Simulation summary

DFT (r2SCAN) run on Sc3GeN2 (space group C2/m) finished: ΔHf = -1.6 eV per atom
DFT (r2SCAN) run on BiMg2O2(PO4) (space group Cmcm, #63) finished: net magnetization = 0.0 μB/atom
Meep, on r2SCAN run on Ba3PdIn2 intermetallic (space group C2/c, #15) finished: 248 nm extinction ratio as a wire-grid polarizer = 14.6 dB, wire-grid transmission for the passed polarisation at 248 nm = 39 %
r2SCAN+DMFT at 600 K with no U on the anions, paramagnetic, from the conductivity under 0.5 eV run on titanium tantalum nitride (Ti5TaN6) (space group C2/m, #12) finished: DMFT plasma energy from the partial conductivity sum rule with a cutoff of 0.5 eV = 7.65 eV